Computed values

* the reaction SiF* + H* → HF* + Si* on Si/Ti-terminated C54-TiSi2(131) (axes a < b < c): harmonic transition-state theory on r2SCAN+rVV10//rev-vdW-DF2 (remark: the same calculation in rev-vdW-DF2 missed its lab check on barriers; only an estimate, as no saddle converged) log10 of the forward rate constant in s⁻¹ at 200 °C, per site at unit coverages 4.6, log10 of the forward rate constant in s⁻¹ at 300 °C, per site at unit coverages 6.0, log10 of the forward rate constant in s⁻¹ at 400 °C, per site at unit coverages 7.0, log10 of the site-normalized backward rate constant in s⁻¹ at unit coverages, 300 °C 11.2
* reaction SiC* → C* + Si* on Si-terminated NiSi2(111): harmonic transition-state theory on optB88-vdW//rev-vdW-DF2 (remark: the same calculation in rev-vdW-DF2 missed its lab check on barriers; the surface itself rearranges) log10 of the rate constant of the forward reaction in s⁻¹ at 200 °C 3.0, log10 of the rate constant of the forward reaction in s⁻¹ at 300 °C 4.7, log10 of the rate constant of the forward reaction in s⁻¹ at 400 °C 5.9, log10 of the site-normalized backward rate constant in s⁻¹ at unit coverages, 300 °C 5.8
* the reaction CH3CH2C* → CH3CHC* + H* on Al-terminated θ-CuAl2(001): harmonic transition-state theory on RPBE//rev-vdW-DF2 (remark: the surface itself rearranges) log10 of the rate constant of the forward reaction in s⁻¹ at 200 °C 1.2, log10 of the rate constant of the forward reaction in s⁻¹ at 300 °C 3.3, log10 of the rate constant of the forward reaction in s⁻¹ at 400 °C 4.8, log10 of the site-normalized backward rate constant in s⁻¹ at unit coverages, 300 °C 7.9
* the reaction cyclo[C(CH2CH3)(SiH3)CHCHCHCH]* → cyclo[C(CH2CH3)(SiH2)CHCHCHCH]* + H* on Ni/Si-terminated NiSi(111): harmonic transition-state theory on RPBE//rev-vdW-DF2 (remark: no saddle, as the path falls straight to the products) log10 of the rate constant of the forward reaction in s⁻¹ at 200 °C 12.5, log10 of the rate constant of the forward reaction in s⁻¹ at 300 °C 12.5, log10 of the rate constant of the forward reaction in s⁻¹ at 400 °C 12.6, log10 of the site-normalized backward rate constant in s⁻¹ at unit coverages, 300 °C 5.6, log10 of the reaction probability per incident gas molecule at 300 °C -6.1
* the reaction Ru(cyclo[C(CHCH3)CHCHCHCHCH])(CH2CHCHCH2)* → Ru(CH2CHCHCH2)* + cyclo[C(CHCH3)CHCHCHCHCH]* on Ru(0001): harmonic transition-state theory on r2SCAN+rVV10//rev-vdW-DF2 (remark: the same calculation in rev-vdW-DF2 missed its lab check on barriers; the saddle has no imaginary mode on a rigid slab; the barrier may be too low, as DFT didn't follow the whole path) log10 of the rate constant of the forward reaction in s⁻¹ at 200 °C 8.2, log10 of the rate constant of the forward reaction in s⁻¹ at 300 °C 9.0, log10 of the rate constant of the forward reaction in s⁻¹ at 400 °C 9.7, log10 of the site-normalized backward rate constant in s⁻¹ at unit coverages, 300 °C 5.2
* the reaction Al(C2H5)(acac)* → Al(C2H5)* + acac* on Al/Sc-terminated Al3Sc(111), acac: acetylacetonate: harmonic transition-state theory on r2SCAN+rVV10//rev-vdW-DF2 (remark: the same calculation in rev-vdW-DF2 missed its lab check on barriers; the saddle has no imaginary mode on a rigid slab) log10 of the rate constant of the forward reaction in s⁻¹ at 200 °C 7.5, log10 of the rate constant of the forward reaction in s⁻¹ at 300 °C 8.5, log10 of the rate constant of the forward reaction in s⁻¹ at 400 °C 9.2, log10 of the site-normalized backward rate constant in s⁻¹ at unit coverages, 300 °C 7.9
* CH₃C(CH₂)N* → CH₃C(CH)N* + H* on Co(0001): harmonic transition-state theory on r2SCAN+rVV10//rev-vdW-DF2 (remark: the same calculation in rev-vdW-DF2 missed its lab check on barriers) log10 of the rate constant of the forward reaction in s⁻¹ at 200 °C 7.0, log10 of the rate constant of the forward reaction in s⁻¹ at 300 °C 8.1, log10 of the rate constant of the forward reaction in s⁻¹ at 400 °C 8.9, log10 of the site-normalized backward rate constant in s⁻¹ at unit coverages, 300 °C 8.4
* CHCC* → CCC* + H* on Mo(111): harmonic transition-state theory on rev-vdW-DF2 (remark: this method missed its lab check on barriers) log10 of the rate constant of the forward reaction in s⁻¹ at 200 °C 0.6, log10 of the rate constant of the forward reaction in s⁻¹ at 300 °C 2.7, log10 of the rate constant of the forward reaction in s⁻¹ at 400 °C 4.2, log10 of the site-normalized backward rate constant in s⁻¹ at unit coverages, 300 °C 6.9